First-principles data

Compound; Symmetry; Method; Hole-polaron mass m_pol [m_0]
LaCuTeS; P21/c, No. 14; r²SCAN; 0.60
ZnBeSe2; Pmc21; r²SCAN; 0.69
Cd2ZnS3; Imm2, No. 44; r²SCAN; 0.90
CuAlTeS; I212121, No. 24; r²SCAN; 0.69
Zn5In2S8; I-4m2, No. 119; r²SCAN; 1.4
beryllium bromide; Ibam, No. 72; r2SCAN+rVV10 and r2SCAN; 5.5
Mg2ZnTeO6; R3, No. 146; r²SCAN; 11
Li2In2GeS6; Cc; r²SCAN; 1.9